Calculated properties

| Formula | Space group | System | Functional | Remark | Result |
|---|---|---|---|---|---|
| RbB2AsO6 | R-3 | - | DFT-HSE06 | - | calculated least direct gap 5.90 eV; calculated band gap with spin-orbit coupling 5.54 eV |
| Be3Al2SiS8 | P-4 | - | DFT-r2SCAN | - | energy of formation -1.10 eV per atom |
| Co2Fe5S8 | P-42m | - | DFT-r2SCAN | - | net moment 0.27 μB per atom |
| NdAc3Be4O10 | P1 | - | DFT-r2SCAN | without LO-TO splitting | top optical phonon 855 cm⁻¹ |
| La2O2(O2) | P-1 | - | r²SCAN+rVV10 | - | shear modulus 27 GPa; Young's modulus 73 GPa |
| (130) K3Bi2V3O12 surface | C2/c | - | DFT-r2SCAN | - | surface energy 0.47 J/m² |
| HgSn4 | P6/mmm | - | DFT-r2SCAN | - | energy of formation 0.11 eV per atom |
| RbNaIn2Te4 | P4/mcc | - | r²SCAN+rVV10 with the gap of HSE06, with independent particles | - | film's extinction coefficient k at 248 nm 1.70; film's refractive index n at 248 nm 2.79 |
| Sc3Pt8In19 | P6_3/mmc | - | DFT-r2SCAN | - | net moment 0.00 μB per atom |
| MgNi | Pm-3m | - | r²SCAN, at 300 K with vibrations | - | volume at 300 K with vibrations by r2SCAN 13.94 Å³ per atom |
| NbVO4 | I4_1md | - | r²SCAN+U+rVV10 | - | shear modulus 98 GPa; Young's modulus 258 GPa |
| ordered Hg0.2Zn0.8SiAs2 | C2 | - | r²SCANh | - | electronic permittivity 10.81; lowest optical vibration at Γ 44 cm⁻¹; highest vibration at Γ, with the longitudinal shift 416 cm⁻¹ |
| GaSbSe | Pnma | - | DFT-HSE06 | - | calculated band gap 1.38 eV |
| Be3I4Br2 | I-42d | - | HSE06+D3 | - | volume 28.1 Å³ per atom |
| Al2Ti2SnSi2O13 | P312 | temperature: 300, mass of: Sn, mass: 47.9 | Boltzmann equation in r²SCAN, with Sn's mass set to 47.9 | - | mean lattice thermal conductivity at 300 K by the Boltzmann equation in r2SCAN, with one element's mass changed 15.96 W/(m K); lattice thermal conductivity in its best direction at 300 K by the Boltzmann equation in r2SCAN, with one element's mass changed 18.02 W/(m K); lattice thermal conductivity in its worst direction at 300 K by the Boltzmann equation in r2SCAN, with one element's mass changed 11.85 W/(m K); ratio of the best direction's lattice thermal conductivity to the worst's at 300 K by the Boltzmann equation in r2SCAN, with one element's mass changed 1.52; mean lattice thermal conductivity with one isotope of each element at 300 K by the Boltzmann equation in r2SCAN, with one element's mass changed 16.05 W/(m K); mean width of the phonons, as a share of their frequency, at 300 K by the Boltzmann equation in r2SCAN, with one element's mass changed 1.00 % |
| SrMg2TeO6 | C2/m | - | DFT-r2SCAN | - | bulk modulus 89 GPa |